With r²SCAN+rVV10, we obtain for cubic perovskite BaNbO3 (space group Pm-3m, cubic) a heat of formation of -3.19 eV atom⁻¹.

With r²SCAN, we obtain for Hf5BN4 (space group I4/m, tetragonal) a heat of formation of -1.72 eV atom⁻¹.

With r²SCAN, we obtain for Cs2AuCl (space group Fm-3m) a heat of formation of -1.27 eV atom⁻¹.

With r²SCAN+rVV10, we obtain for Rb2TiAl2P4 (space group P4_2/mcm, tetragonal) a heat of formation of -0.78 eV atom⁻¹.

Calculations on Sc3Ni3Si (space group Cmcm, orthorhombic) with r²SCAN yield a heat of formation of -0.61 eV atom⁻¹.

With r²SCAN, we obtain for TiRe5O18 (space group P-3m1, trigonal) a heat of formation of -1.89 eV atom⁻¹.

Calculations on TlCdAsSe3 (space group Pmn2_1, orthorhombic) with r²SCAN yield a heat of formation of -0.43 eV atom⁻¹.

With r²SCAN, we obtain for Co2Ni (space group I4/mmm, tetragonal) a heat of formation of 0.01 eV atom⁻¹.

With r²SCAN, we obtain for BaReOs3Si4 (space group P21/m) a heat of formation of -0.26 eV atom⁻¹.

Calculations on gold(III) phosphate (space group C2/c, monoclinic) with r²SCAN yield a heat of formation of -1.44 eV atom⁻¹.

With r²SCAN, we obtain for Cu4SiPS4 (space group I-4, tetragonal) a heat of formation of -0.35 eV atom⁻¹.

Calculations on MgAl2SiP4 (space group Pmc21) with r²SCAN yield a heat of formation of -0.63 eV atom⁻¹.

With HSE, we obtain for MgNbO3 (space group R3c, rhombohedral) a heat of formation of -2.63 eV atom⁻¹.

With r²SCAN, we obtain for Hf2Ta2CN3 (space group R-3m, rhombohedral) a heat of formation of -1.38 eV atom⁻¹.

With r²SCAN+rVV10, we obtain for Li3BiTe (space group P4/nmm, tetragonal) a heat of formation of -0.83 eV atom⁻¹.

With r²SCAN+rVV10, we obtain for Nb3TeIBr3Cl3 (space group Cm, monoclinic) a heat of formation of -1.18 eV atom⁻¹.

Calculations on Ti2TaNbO8 (space group P1, triclinic) with r²SCAN+U yield a heat of formation of -3.18 eV atom⁻¹.

With r²SCAN, we obtain for V2B (space group P4_2/mnm, tetragonal) a heat of formation of -0.18 eV atom⁻¹.

With r²SCAN+rVV10, we obtain for W2P4TeSe3 (space group Pm, monoclinic) a heat of formation of -0.25 eV atom⁻¹.

With HSE, we obtain for IrSiS (space group P21/c) a heat of formation of -0.70 eV atom⁻¹.

With r²SCAN, we obtain for AgCuGa2Se4 (space group I-4, tetragonal) a heat of formation of -0.55 eV atom⁻¹.

When GaSb (F-43m) is measured, the formation enthalpy is -41.8 kJ/mol (298 K). With r²SCAN+rVV10, we obtain for 2H-gallium antimonide a heat of formation of -0.20 eV atom⁻¹.

When HBO2 (phase not stated) is measured, the formation enthalpy is -794.25 kJ/mol (298.15 K). With r²SCANh, we obtain for HBO2 (space group P1) a heat of formation of -1.97 eV atom⁻¹.

Calculations on RbNbO2F2 (space group Pc, monoclinic) with r²SCAN yield a heat of formation of -3.10 eV atom⁻¹.